Calculated properties

Crystal, Case, Theory, Remark, BE(Ir 4f7/2) relative to the Fermi edge with single-line experimental calibration [eV], Ir 4f7/2 relative binding energy (substrate line set to zero) [eV]
clean Ir(111) surface, "surface Ir atom (bonded to 9 Ir, and to N of the adsorbate; 0.3 Å above the adsorbate-free surface's top heavy atom; one of 3 alike) beside intact adsorbed ZrCp(NMe2)3, coverage 0.98 per nm²", RPBE ΔSCF on r2SCAN+rVV10 geometries, "its lab check passed, but had no case like this; at best metastable, as a reacted form is lower", 60.61, -0.20